Calculated properties

crystal	space group	case	method	remark	result
paratellurite (TeO2)	-	Bi at the Te position (BiTe)	r²SCAN with HSE06 band edges	a charge may not be stable; spin-orbit coupling matters here, and is left out; the host's gap may be too narrow; the carriers probably lie mostly on the host's atoms; this method missed its lab check	E(+/-) - E_VBM 1.04 eV; E_CBM - E(+/-) 3.12 eV
sinoite (Si2N2O)	-	F–F defect pair (FO–FO), lowest-energy structure taken separately for each charge	r2SCAN meta-GGA	the pair may not be bound; its two charges lie on unlike sites or axes; not checked against measurements	E(0/2-) - E_VBM 3.76 eV; pressure coefficient of the (0/-2) transition level relative to the valence band maximum -8 meV/GPa; pressure derivative of the (0/-2) level depth below the conduction-band minimum 74 meV/GPa
interstitial Ti in organosilicate glass (SiCOH) with CH2 making up a quarter of the inter-silicon bridges	-	averaged over cells with only the lowest-energy site of each counted	HSE06 on r²SCAN geometries	not checked against measurements; the glass is a bond-switching model	E(3+/2+) - E_VBM 0.03 eV; E(2+/+) - E_VBM 2.46 eV; E(+/0) - E_VBM 3.84 eV
HfZrO4	Pc	Ag at the Hf position (AgHf), net spin moment: 1 μB for charge -2, 0 μB for charge -3	r2SCAN meta-GGA	this method missed its lab check	E(2-/3-) - E_VBM 2.22 eV; E_CBM - E(2-/3-) 2.25 eV
wurtzite GaN	-	P–Ga defect pair (P_N–Ga_i), lowest-energy structure taken separately for each charge	r2SCAN meta-GGA	not checked against measurements	E(3+/+) - E_VBM 1.41 eV; pressure coefficient of the (+3/+1) transition level relative to the valence band maximum 11 meV/GPa; pressure derivative of the (+3/+1) level depth below the conduction-band minimum 25 meV/GPa
Si on Sn's site in free-standing monolayer SnSe (puckered)	-	-	r²SCAN+rVV10+SOC	an unsure charge correction; such values missed their lab check	E(2+/0) - E_VBM 0.10 eV; E_CBM - E(2+/0) 1.20 eV; defect level ε(+2/0) with respect to the vacuum level -4.54 eV
Au_ad on free-standing ML 2H-WSe2 at 2% tensile biaxial strain	-	-	HSE06 hybrid DFT	such values missed their lab check	E(+/0) - E_VBM 0.26 eV; E_CBM - E(+/0) 1.54 eV; defect level ε(+1/0) with respect to the vacuum level -5.30 eV
zinc-blende CdTe	-	Ge at the Cd position (GeCd), lowest-energy structure taken separately for each charge	r2SCAN meta-GGA	not checked against measurements	E(2+/+) - E_VBM 0.23 eV; pressure coefficient of the (+2/+1) transition level relative to the valence band maximum -9 meV/GPa; pressure derivative of the (+2/+1) level depth below the conduction-band minimum 89 meV/GPa
zinc-blende SiGe	F-43m	B–vacancy defect pair (BGe–VGe), ordered compound, not a random alloy, M_tot(q = 0) = 1 μB, M_tot(q = -1) = 0 μB	r2SCAN meta-GGA	the same atoms are lower as another defect; the spin is unsure; this method missed its lab check	E(0/-) - E_VBM 0.23 eV; E_CBM - E(0/-) 0.55 eV
monoclinic ZrO2	P2_1/c	Tc at the Zr position (TcZr), net spin moment: 2 μB for charge +1, 3 μB for charge 0	HISS	this method missed its lab check	E(+/0) - E_VBM 2.13 eV; E_CBM - E(+/0) 4.00 eV
MgZn3Se4	P-43m	Y at the Mg position (YMg), alloy with ordered site occupancies	HSE06 + a hydrogenic model with r²SCAN's band mass	the host's gap may be too narrow; this method missed its lab check	E(+/0) - E_VBM 2.61 eV; E_CBM - E(+/0) 0.03 eV
luzonite Ga3AlAs4	P-43m	Mn at the Ga position (MnGa), alloy with ordered site occupancies	HSE06 hybrid DFT	not converged with the cell's size; less sure for a partly filled d or f shell; this method missed its lab check	E(0/-) - E_VBM 0.00 eV; E_CBM - E(0/-) 1.67 eV
rutile GeO2	P4_2/mnm	Hg at the Ge position (HgGe), net spin moment: 1 μB for charge +1, 2 μB for charge 0	r2SCAN meta-GGA	one charge would lose its carrier to a band; this method missed its lab check	E(+/0) - E_VBM -0.06 eV; E_CBM - E(+/0) 2.56 eV
Si-I	-	C–Co defect pair (C_Si–Co_i), net spin moment: 2 μB for charge +1, 1 μB for charge 0	r2SCAN meta-GGA	the pair isn't bound at some charges; one charge would lose its carrier to a band; this method missed its lab check	E(+/0) - E_VBM -0.01 eV; E_CBM - E(+/0) 0.79 eV
4H-SiC	-	pair made of Sc at the Si position and vanadium at the Si position, lowest-energy structure taken separately for each charge	HSEsol	its two charges lie on unlike sites or axes; not checked against measurements	E(0/-) - E_VBM 1.72 eV; pressure coefficient of the (0/-1) transition level relative to the valence band maximum 13 meV/GPa; pressure derivative of the (0/-1) level depth below the conduction-band minimum -11 meV/GPa
Ir interstitial in a-La2Hf2O7	-	averaged over cells with only the lowest-energy site of each counted	r²SCAN+rVV10 on r²SCAN geometries	not checked against measurements; a learned potential made the glass	E(3+/2+) - E_VBM 1.26 eV; E(2+/+) - E_VBM 1.55 eV; E(+/-) - E_VBM 2.35 eV
sapphire (Al2O3)	-	Mn at the Al position (MnAl), net spin moment: 4 μB for charge 0, 5 μB for charge -1	HISS	this method missed its lab check	E(0/-) - E_VBM 4.23 eV; E_CBM - E(0/-) 5.21 eV
GaAlSb2	P-4m2	Mn in an interstitial position (Mn_i), alloy with ordered site occupancies	DD-RSH-CAM	a lower state may be missing; spin-orbit coupling matters here, and is left out; less sure for a partly filled d or f shell; this method missed its lab check	E(2+/+) - E_VBM 0.71 eV; E_CBM - E(2+/+) 0.45 eV
c-BN	-	Rh at the B position (RhB)	r²SCAN with HSE06 band edges	less sure for a partly filled d or f shell; an unsure finite-size correction; the host's gap may be too narrow	E(2+/+) - E_VBM 1.45 eV; E_CBM - E(2+/+) 4.34 eV
InAl3As4	P-43m	La at the Al position (LaAl), alloy with ordered site occupancies	DD-RSH-CAM	not converged with the cell's size; less sure for a partly filled d or f shell; a charge may not be stable	E(+/0) - E_VBM 0.06 eV; E_CBM - E(+/0) 2.19 eV
zinc-blende InP	F-43m	Rh on In's site, net spin 0 μB at charge +2 and 1 μB at charge +1	r2SCAN meta-GGA	this method missed its lab check	E(2+/+) - E_VBM 0.07 eV; E_CBM - E(2+/+) 0.96 eV
Zn4SeS3	P-43m	Rh at the Zn position (RhZn), alloy with ordered site occupancies	r²SCAN with HSE06 band edges	less sure for a partly filled d or f shell; the host's gap may be too narrow	E(+/0) - E_VBM 0.69 eV; E_CBM - E(+/0) 2.35 eV; E(0/-) - E_VBM 2.19 eV; E_CBM - E(0/-) 0.85 eV
an adatom of Pt on free-standing monolayer 1T-PtS2	-	-	dielectric-dependent range-separated hybrid r²SCAN	at one charge the adatom has sunk in, nearly as a split interstitial; the defect holds the carrier little better than the perfect sheet does; such values missed their lab check	E(-/2-) - E_VBM 3.36 eV; E_CBM - E(-/2-) -0.20 eV; defect level ε(-1/-2) with respect to the vacuum level -3.90 eV
m-HfO2	-	Si–vacancy defect pair (SiHf–VO), O site in a shell of 3 Hf, mean radius 2.08 Å, charge states -1 and -2 with net moments of 1 μB and 0 μB respectively	DD-r²SCAN	-	E(-/2-) - E_VBM 5.82 eV; E_CBM - E(-/2-) 0.76 eV